Task: estimate the LDA result for a (100) slab of tetragonal SrRhCoSi$_2$ (I-4m2, No. 119) (t$_{film}$ = 8.0 Å) (remark: doubtful: it includes the strain energy of another functional's geometry).
Answer: surface energy 1.7 J/m²

Q: What does r2SCAN give for the (100) surface of Zn5SeTe4 (I-4m2) (8.5 Å film)?
A: The surface energy is 0.3 J/m².